amorphous InGaZnO4 of low density (5.24 g/cm³), In atom (neighbours O at 1.99, 2.03, 2.07 and 2.11 Å; nearest metal Zn at 3.27 Å; 4.49 Å from the defect) at an O vacancy (charge +1; the missing O was bonded to 2 In, 1 Ga and 1 Zn; nearest metals Ga at 1.8 Å, Zn at 2.3 Å, In at 2.4 Å, In at 3.1 Å and Ga at 3.7 Å)
functional: HSE06 on r²SCAN geometries
remark: a learned potential made the glass; this form is never the stable one in HSE06
s-channel spin population in the atom's projector augmented-wave sphere: 0.003 electrons
atomic p spin population (PAW sphere): 0.001 electrons
d-orbital spin population in the atom's PAW sphere: 0.000 electrons